- an adlayer of Cp on Al/Cu-terminated θ-CuAl2(101), 1.88 nm² cell: rev-vdW-DF2 φ (coverage 0.5 nm⁻²) 4.41 eV, Bader net charge per adsorbed species (mean) at 0.5/nm² -0.62 e, φ (coverage 1.1 nm⁻²) 4.29 eV, Bader net charge per adsorbed species (mean) at 1.1/nm² -0.62 e, φ (coverage 1.6 nm⁻²) 4.20 eV, Bader net charge per adsorbed species (mean) at 1.6/nm² -0.63 e
- O_i in a-In-Ga-Zn-O (In:Ga:Zn = 3:2:1), mean over sites: DD-PBE0 + transition-state theory with r2SCAN prefactors (remark: a learned potential made the glass; not checked against measurements; it may sooner change its charge at most sites; a lower hop is often missed) log₁₀(k/s⁻¹) for lowest-barrier transfer of the O–O bond to a new O pair, q = 0, 100 °C -6.8, log₁₀(k/s⁻¹) for lowest-barrier transfer of the O–O bond to a new O pair, q = 0, 250 °C -1.1, log₁₀(k/s⁻¹) for lowest-barrier transfer of the O–O bond to a new O pair, q = 0, 400 °C 2.1
- gaseous NbCl4(OiPr)⁻, doublet, anion of: tetrachloro(isopropoxo)niobium: ωB97X-D3(BJ) ZPVE 2.816 eV
- the reaction 2 Ni(iPr-dad)2(g) + 3 Al(CH3)3(g) → Ni2Al3(s) + 11 CH3CCH(g) + 8 HCN(g) + 39/2 H2(g), iPr-dad: 1,4-diisopropyl-1,4-diazabutadiene: optB88-vdW//rev-vdW-DF2 (remark: this method missed its lab check, putting depositions too far uphill) electronic contribution to the reaction energy 37.72 eV, ΔG at 200 °C with each gas at 1 bar 9.54 eV, ΔG at 300 °C with each gas at 1 bar 4.76 eV, ΔG at 400 °C with each gas at 1 bar -0.05 eV
- initially clean, unterminated 4H-SiC(11-20) after adsorbing 7.5 nm⁻² of Cl, 1.07 nm² cell: r2SCAN+rVV10 broken back-bond count per simulation cell 0
- reaction Rh(Me-amd)(CO)2* → Rh(Me-amd)(CO)* + CO* on Rh(111) precovered with 23.5 B per nm², 1.57 nm² cell, Me-amd: N,N'-dimethylacetamidinate: harmonic transition-state theory on optB88-vdW//rev-vdW-DF2 (remark: the same calculation in rev-vdW-DF2 missed its lab check on clean surfaces' barriers; the surface itself rearranges; an adsorbed state may be short-lived; the layer has a lower arrangement that the search missed; the search may have missed a lower arrangement of the layer; may be too fast, as any rise to the separated fragments isn't counted) log10 of the forward rate coefficient in s⁻¹ at 200 °C 1.5, log10 of the forward rate coefficient in s⁻¹ at 300 °C 4.1, log10 of the forward rate coefficient in s⁻¹ at 400 °C 6.0
- initially bare α-Al2O3(1-102), after replacing 1.6 O per nm² by S, 1.22 nm² cell: r2SCAN+rVV10 ΔE_vac vs. the unmodified surface (referenced to the potential deep in the slab) 0.74 eV
- CoSi (P213), B randomly substituted for Si, 6.2 per 100 lattice sites, or 12% of the Si sites, begun with parallel moments: DFT (PBEsol) typical spacing from one boron atom to the closest other boron atom 3.14 Å, typical shortest B–Si distance for each B atom 2.60 Å, typical shortest B–Co distance for each B atom 2.14 Å, typical spacing from one silicon atom to the closest other silicon atom 2.65 Å, typical shortest Si–Co distance for each Si atom 2.26 Å, typical spacing from one cobalt atom to the closest other cobalt atom 2.60 Å
- silicon- and cerium-codoped HfO2, space group Pbcn (No. 60), cation-site fractions 3.12% Si and 3.12% Ce, stress-free, one quasi-random Hf30SiCeO64 cell: r2SCAN+rVV10 (remark: not checked against measurements) total energy difference with respect to the polar Pca2_1 polymorph 47.2 meV per formula unit
- BAs (F-43m) with a substitutional tellurium concentration of 1.1×10²¹ cm⁻³ (3.12% of the arsenic sublattice), periodic array of neutral dopants, at the undoped r2SCAN lattice, no spin-orbit coupling: LAK on r2SCAN geometries (remark: not checked against measurements) Fermi energy above the conduction band edge for jellium doping of the pure host to the same electron density 0.292 eV
- hydroxylated wurtzite ZnO(0001) (5.6 bridging OH/nm²), N atom (in NH2; bonded to 2 H, and to 2 Zn of the surface) of the adsorbed product of the step OH* + NH3 → NH2* + H2O, coverage 0.92 per nm²: PBEsol ΔSCF on r2SCAN+rVV10 geometries (remark: not checked against measurements; the slab has an unscreened polarization field; the product may have lower forms) N 1s BE shift from N with 3 bonded H neighbors in NH3 vapor -4.17 eV
- diamond cubic Si (Fd-3m), Cu interstitial (Cu(i)), charge 0, spin 1/2, about Td symmetry, nucleus: Si with 4 Si at 2.36 Å, 7.09 Å from the atom with the most spin, mean of 4 alike: r2SCAN on HSE06 geometries (remark: probably depends on the cell's size) atomic spin population (Voronoi partitioning) 0.002 electrons
- hafnon (HfSiO4), complex of antisite Si on the Hf sublattice and antisite Si on the Hf sublattice (Si(Hf)–Si(Hf)), in its lowest form at each charge: HSEsol (remark: the supercell may bias an open shell's anisotropy; not checked against measurements) formation energy shift per percent of tensile biaxial (001) strain, q = +1, at EF = EV -108 meV/%, dE_f/dε for uniaxial stress ∥ [100] (ε > 0 in tension, q = +1, EF = E_VBM, min. over orientations) -55 meV/%, strain coefficient of the formation energy (tension positive) for uniaxial loading along [100] with free lateral relaxation, most positive over orientations, charge +1, Fermi level at EV -47 meV/%
- In-Ga-Zn oxide (amorphous, 5:1:6 metal atomic ratio), O atom (bonded to 3 In and 1 Ga; 3.50 Å from the defect) at interstitial H (charge -1; as a hydroxyl; nearest metals Zn at 2.6 Å, In at 2.7 Å, Ga at 2.8 Å, In at 2.9 Å and In at 2.9 Å): LAK on r2SCAN geometries (remark: such values missed their lab check; a learned potential made the glass; it may ionize in a larger cell; metals trap two of the electrons, and in HSE06 such forms are almost never as stable as charge +1) ¹⁷O NMR quadrupolar coupling parameter C_Q 3.34 MHz
- gas-phase protolysis Ni(CH2CHCH2)Cp + CH3CH2OH → Ni(CH3CH2O)Cp + CH3CHCH2: PBE0-D3(BJ)//ωB97X-D3(BJ) (remark: the same calculation in ωB97M-V missed its lab check on activation energies) enthalpy of activation at 298 K (triplet pathway, from separated reactants) 44.2 kJ mol⁻¹
- the gas-phase ligand exchange SiF4 + BBr3 → SiBrF3 + BBr2F: r2SCAN-D4//ωB97X-D3(BJ) (remark: not checked against measurements) ΔH‡(298 K) relative to separated reactants on the singlet surface 110.1 kJ mol⁻¹
- one Si atom on free-standing monolayer h-BN with a 21.8° tilt grain boundary of pentagons and heptagons containing B–B bonds, the relaxed defect's two sides differ, and one is called the upper: transition-state theory on HSE06-D3(BJ) on r2SCAN+rVV10 geometries (remark: not checked against measurements; bonds of the sheet break open; the atom probably desorbs more easily than it passes; rough, by a factor of ten or more; no tunnelling) log10 of the barrier-crossing rate through the sheet in s⁻¹, guest landed from above, 25 °C -26.8, log10 of the barrier-crossing rate through the sheet in s⁻¹, guest landed from above, 400 °C -5.1
- surface-fluorinated monoclinic HfO2(-111) (F coverage: 18.3 atoms/nm²), reaction Hf* + F* + H(Me2amd)(g) → Hf(Me2amd)* + HF(g) (Me2amd = N,N'-dimethylacetamidinate) at a top Hf atom (originally bonded to 6 F; already out on the surface, 6.3 Å from its lattice site), in a rebuilt form of the surface, 1.31 nm² cell: HSE06-D3(BJ)//r2SCAN+rVV10 (remark: not checked against measurements; the surface has many rebuilt forms, and lower ones may exist; the surface is metastable, as it has a lower form) reaction energy of ligand uptake -0.14 eV
- ZrSiO4 (I41/amd), Cr on Si's site, with the pure elements as reservoirs: hybrid DFT (HSE06) (remark: a hybrid suits this metal reservoir poorly; not checked against measurements) formation energy (EF = Eg/2) 3.69 eV, q minimizing the formation energy E_f(q) at EF = Eg/2 above the VBM 0.00 e, energy of formation for net charge +2 with the electron chemical potential at the VBM 0.57 eV, energy of formation for net charge +1 with the electron chemical potential at the VBM 1.76 eV, energy of formation for net charge 0 with the electron chemical potential at the VBM 3.69 eV, energy of formation for net charge -1 with the electron chemical potential at the VBM 7.44 eV
- zinc-blende GaAs (F-43m), N on As's site next to Te on As's site, charge +1, Cs symmetry, local vibrational mode: the highest of 3, mainly a stretch of Ga-N: HSE06 at r2SCAN's lattice harmonic vibrational frequency (64-site supercell, single k-point) 496 cm^-1
- transition state of the gas-phase ligand metathesis of BBr3 with Al(CH3)2Cl yielding BBr2Cl and Al(CH3)2Br, singlet path, step 2 of 2: ωB97X-D3(BJ) magnitude of ν_imag 108 cm^-1, net Hirshfeld charge on the first reactant moiety -0.11 e
- amorphous InZnO_x (In/Zn = 5/1), O atom (bonded to 3 In at 2.04 to 2.12 Å), defect-free, quenched sample 5: DFT (r2SCAN) (remark: such values missed their lab check; a learned potential made the glass; the sign means little, as η is near 1) ¹⁷O NMR quadrupolar coupling parameter C_Q -4.67 MHz, quadrupolar asymmetry parameter ηQ 0.94
- In-Ga-Zn oxide (amorphous, 10:1:1 metal atomic ratio), O atom (neighbours In at 2.08 Å (which has 5 O), In at 2.18 Å (5 O), In at 2.25 Å (4 O), In at 2.37 Å (5 O); 2.96 Å from the defect) at an O vacancy holding one H (charge +1; as H on metal; the missing O was bonded to 2 In and 1 Ga; nearest metals In at 1.8 Å, In at 2.2 Å, Ga at 2.8 Å, In at 3.2 Å and In at 3.6 Å): HSE06 on r2SCAN geometries (remark: such values missed their lab check; a learned potential made the glass) ¹⁷O NMR quadrupolar coupling parameter C_Q 2.22 MHz, quadrupolar asymmetry parameter ηQ 0.48
- In-Ga-Zn oxide (amorphous, 1:3:2 metal atomic ratio), O atom (of a hydroxyl; neighbours Zn at 1.96 Å (which has 5 O), Zn at 2.03 Å (4 O), In at 2.56 Å (4 O); H at 0.974 Å; 0.97 Å from the defect) at interstitial H (charge -1; as a hydroxyl; nearest metals Zn at 2.4 Å, Zn at 2.4 Å, Zn at 2.4 Å, Ga at 2.6 Å and In at 2.7 Å): HSE06 on r2SCAN geometries (remark: such values missed their lab check; a learned potential made the glass; metals trap two of the electrons, and in HSE06 such forms are almost never as stable as charge +1; includes a lasting rearrangement of the glass) ¹⁷O NMR quadrupolar coupling parameter C_Q -6.35 MHz, quadrupolar asymmetry parameter ηQ 0.67
- acid hydrolysis reaction of SiF3-OGa(OH)2(H2O) with H3O⁺ (aqueous Si–O cleavage, Ga silicate cluster model), 3 further explicit waters, etchant at 1 mol/L, associative path: r2SCAN-D4/SMD//B3LYP-D4 (remark: this method missed its lab check; includes the metal's uptake of water; the metal may hold too few waters; forms with a further bridge, which can be much lower, were left out) G(reactant complex) − G(separated reactants) at 25 °C -20.5 kJ mol⁻¹, first transition-state free energy referenced to the reactants at infinite separation (silicon–oxygen bond formation, 25 °C) 11.2 kJ mol⁻¹, free-energy difference at 25 °C (first intermediate, an adduct, minus separated reactants) -0.8 kJ mol⁻¹, Gibbs free energy of the second intermediate (adduct) relative to the separated reactants at 25 °C -13.8 kJ mol⁻¹, Gibbs free energy of TS3 (2 H transfers) relative to the separated reactants at 25 °C 1.1 kJ mol⁻¹, Gibbs energy ΔG at 25 °C of the third intermediate (an adduct) referenced to infinitely separated reactants -8.0 kJ mol⁻¹
- BF3 adsorbed on bare Ti(0001), coverage 0.84 per nm², intact: r2SCAN+rVV10 (remark: the slab's magnetism is unchecked; the slab's magnetism is probably much exaggerated; at best metastable, as a reacted form is lower in r2SCAN+rVV10) distortion energy of the surface on adsorption 0.21 eV, adsorbate deformation energy 1.94 eV, adsorbate-surface interaction energy E_int at the adsorbed geometry -3.67 eV, adsorption energy contribution from nonlocal vdW correlation -0.22 eV, ZPE change on adsorption -0.01 eV, highest harmonic ν̃ of the adsorbate 984 cm^-1
- aqueous-phase Si–O bond-breaking reaction between H3PO4 and Si(OH)3-OH, 1 further explicit water, etchant at 1 mol/L, associative path: ωB97M-V/C-PCM//B3LYP-D4 (remark: this method missed its lab check) G(reactant complex) − G(separated reactants) at 25 °C 4.0 kJ mol⁻¹, free-energy difference at 25 °C (first intermediate, an adduct, minus separated reactants) 54.6 kJ mol⁻¹, G_rel of the 2nd TS (H transfer, 25 °C, reference: reactants at infinite separation) 55.6 kJ mol⁻¹, Gibbs free energy of the second intermediate (adduct) relative to the separated reactants at 25 °C 30.2 kJ mol⁻¹, ΔG‡ for Si-O bond cleavage via TS3 measured from the separated reactants at 25 °C 32.2 kJ mol⁻¹, G_rel of the product complex (25 °C, reference: infinitely separated reactants) 11.1 kJ mol⁻¹
- β-ZrF4(100) with one added ZrF4 unit, ligand transfer F* + AlCl3 → Cl* + AlFCl2, which hands Cl to the added Zr atom (originally bonded to 6 F), 1.54 nm² cell: transition-state theory on rev-vdW-DF2//r2SCAN+rVV10 (remark: r2SCAN+rVV10 missed its lab check on barriers; a lower path may exist; the products lie above the transition state) base-10 logarithm of the forward rate per unoccupied site in s⁻¹, from the gas at 1 Torr, 350 °C 4.1, log10 k_ads→TS (s⁻¹) at 150 °C, adsorbed state as reactant 2.1, log10 k_ads→TS (s⁻¹) at 250 °C, adsorbed state as reactant 3.9, log10 k_ads→TS (s⁻¹) at 350 °C, adsorbed state as reactant 5.1
- MgO (Fm-3m), Au on Mg's site, charge +1, spin 1, about Oh symmetry, nucleus: Au with 6 O at 2.17 Å, part of the defect and with the most spin: r2SCAN on HSE06 geometries (remark: transition-metal guests' couplings missed their lab check; the orbital term is left out, and may be large) ¹⁹⁷Au Fermi contact term a_iso -132 MHz, ¹⁹⁷Au anisotropic hyperfine coupling b (A∥ = a + 2b) 0.00 MHz
- clean TiN(100) slab, surface Ti atom (bonded to 5 N, and to Cl of the adsorbate; 0.1 Å below the adsorbate-free surface's top heavy atom; one of 3 alike) beside the adsorbed product of the step AlCl3 → AlCl2* + Cl*, coverage 0.86 per nm²: RPBE ΔSCF on r2SCAN+rVV10 geometries (remark: its lab check passed, but had no case like this; its calibration, in a metal, may not carry over; the product may have lower forms) Ti 2p3/2 BE (vs. EF, one-point calibration to experiment) 454.89 eV
- hydroxylated monoclinic ZrO2(-111), with 4.5 bridging OH per nm², N atom (bonded to 2 C and Si) of intact adsorbed SiH(NMe2)3, coverage 0.75 per nm²: HSE06 ΔSCF on r2SCAN+rVV10 geometries (remark: not checked against measurements; a bond of the surface opens) N 1s core-level shift relative to N bonded to 2 C and Si in gas-phase SiH(NMe2)3 0.07 eV
- In vacancy near the pseudomorphic In0.5Ga0.5As/InP(001) interface, 5.1 Å into the In0.5Ga0.5As from interface 1, at a site bonded to 4 As: hybrid DFT (HSE06) (remark: one site in one model; a metastable level; the defect moves or rebonds away from this site; this method missed its lab check) vertical trap level above EV of In0.5Ga0.5As, charge state +3 → +2 0.60 eV, lattice relaxation energy following the vertical +3 → +2 transition 0.32 eV, vertical trap level above EV of In0.5Ga0.5As, charge state +2 → +3 -0.18 eV, lattice relaxation energy following the vertical +2 → +3 transition 0.46 eV, ΔQ (+3/+2) 8.5 amu^½ Å